{"formula": "Li2SrGe", "sg": "Pmmn, No. 59", "xc": "PBE", "total magnetic moment per atom [μB/atom]": 0.00}
{"formula": "Hg2SO4 (mercury(I) sulfate)", "sg": "P2/c, No. 13", "xc": "r²SCAN+rVV10", "total magnetic moment per atom [μB/atom]": 0.00}